Simulation summary

Co(acac)2 adsorbed on Co/Si-terminated CoSi(100) precovered with 5.1 CH3 per nm², 1.56 nm² cell, acac: acetylacetonate by rev-vdW-DF2 (remark: this method missed its lab check on clean surfaces) → adsorption energy (negative if bound) -0.71 eV